First-principles data

At the r2SCAN level, Ca3Ag2Au4 [C2/m] shows a ΔHf of -0.6 eV/atom.